Computed values

Task: estimate the optB86b-vdW result for thortveitite-type indium disilicate (uniaxial strain ε = -1% along [001]).
Answer: computed energy band gap 2.82 eV

Q: What does HSE06 give for TaCo in No. 221 (remark: not the ground state)?
A: The computed energy band gap is 0.00 eV.